formula  method  interface energy per unit area [J/m^2]
CuS₂ on diamond(110)  r2SCAN meta-GGA  4.04